Q: What does HSE06 give for a neutral Ga-on-Sb antisite (site 5 of 5) in Ga2Al5As2Sb5 (R3m) (42-atom cell)?
A: The calculated HOMO-LUMO energy gap ΔEHL is 0.000 eV.

Task: estimate the HSE06 result for the neutral O vacancy (VO) (next to 1 Sb and 2 Y) in orthorhombic Y2BiSbO8 (Cmmm) (24-atom supercell).
Answer: calculated HOMO-LUMO energy gap ΔEHL 1.111 eV

Q: What does PBEsol give for the neutral Ru vacancy (VRu) in monoclinic K2RuF2Cl4 (C2/m) (36-atom supercell)?
A: The calculated HOMO-LUMO energy gap ΔEHL is 0.000 eV.

Q: What does GAM give for In substituting for Hg in AgHg2AlTe4 (I-42m) (6.25% In)?
A: The calculated HOMO-LUMO energy gap ΔEHL is 0.000 eV.

Task: estimate the r2SCAN result for the neutral Ge vacancy (VGe) (site 9 of 12) in rhombohedral SnGe12Si (R3m) (42-atom supercell).
Answer: calculated HOMO-LUMO energy gap ΔEHL 0.000 eV

Task: estimate the PBEsol result for Hg4SSe3 (Pmm2).
Answer: calculated HOMO-LUMO energy gap ΔEHL 0.000 eV

Task: estimate the HSE06 result for a neutral Mn antisite on the Bi site (MnBi) in trigonal CaMn2Bi2 (P-3m1) (30-atom supercell) (remark: doubtful: the moment doesn't fit the electron count, so bands are partly filled on this k-mesh).
Answer: calculated HOMO-LUMO energy gap ΔEHL 0.000 eV, total spin magnetic moment of the cell 5 μB and maximum local spin moment 4.451 μB

Q: What does HSE06 give for the neutral Sn vacancy (VSn) (site 1 of 2) in monoclinic Cs3RbHg2Sn2 (Pm) (32-atom supercell)?
A: The calculated HOMO-LUMO energy gap ΔEHL is 0.000 eV.

Task: estimate the LDA result for the neutral Sr vacancy (VSr) (11-fold site) in trigonal Sr6SiSn2 (P31m) (27-atom supercell).
Answer: calculated HOMO-LUMO energy gap ΔEHL 0.000 eV

Task: estimate the PBEsol result for Cd-site Pt (PtCd) in stannite Cu2CdSnS4 (site fraction 1/4) (remark: doubtful: the moment doesn't fit the electron count, so bands are partly filled on this k-mesh).
Answer: calculated HOMO-LUMO energy gap ΔEHL 0.000 eV

Task: estimate the HSE06 result for NaAuS2O8 (P21/c).
Answer: calculated HOMO-LUMO energy gap ΔEHL 3.523 eV

Task: estimate the SCAN+rVV10 result for Ge substituting for P (site 4 of 5) in In4Al2NP5 (Pm) (1 in 10) (remark: doubtful: the moment doesn't fit the electron count, so bands are partly filled on this k-mesh).
Answer: calculated HOMO-LUMO energy gap ΔEHL 0.000 eV

Task: estimate the r2SCAN result for O-site N (NO) (site 1 of 2) in tetragonal Sr2MnAsO6 (I4/m) (site fraction 1/24).
Answer: calculated HOMO-LUMO energy gap ΔEHL 0.000 eV

Task: estimate the r²SCAN+rVV10 result for a neutral Ir vacancy in YIrZn4 (F-43m) (24-atom cell).
Answer: calculated HOMO-LUMO energy gap ΔEHL 0.000 eV

Q: What does HISS give for Br-site S (SBr) in trigonal CsScCdBr6 (P312) (site fraction 1/18)?
A: The calculated HOMO-LUMO energy gap ΔEHL is 2.555 eV, the total spin magnetic moment of the cell is 1 μB and the maximum local spin moment is 0.724 μB.

Task: estimate the LDA result for trigonal In5GaP2As4 (P3m1).
Answer: calculated HOMO-LUMO energy gap ΔEHL 0.000 eV